DFT (PBE) run on MgCdO2 [P4/mmm], (110) surface, 4.6 Å film finished: electron affinity = 3.8 eV